{"formula": "Si vacancy with added H near the interface of nitrided SiO2 on 4H-SiC(11-20)", "case": "2.2 Å into the 4H-SiC from interface 1", "xc": "HSE06 hybrid DFT", "remark": "one site in one model; a nearby site is lower; a lower state of another sort isn't counted; not checked against measurements", "E_bind(H) w.r.t. H_i 6.8 Å into 4H-SiC, positive if bound, EF at CBM(4H-SiC) [eV]": 3.32}